Calculations on tetragonal IrK3O4 (space group I4/mmm) with DFT-r2SCAN yield a K 3p electron count per atom (filled states) of 6.0, a mean energy of the filled potassium 3p states measured from the valence band edge of -12.99 eV, an Ir 5d electron count per atom (filled states) of 6.4, a mean energy of the filled iridium 5d states measured from the valence band edge of -4.28 eV, an O 2p electron count per atom (filled states) of 4.9 and a mean energy of the filled oxygen 2p states measured from the valence band edge of -2.88 eV.